Compound & Functional & Formation energy per atom [eV atom⁻¹] & measured \\
\hline
cubic perovskite AlGdO3 & DFT-r2SCAN & -3.51 & AlGdO3 (perovskite, Pnma): formation enthalpy -1785 kJ/mol, or -3.7001 eV/atom (298 K) \\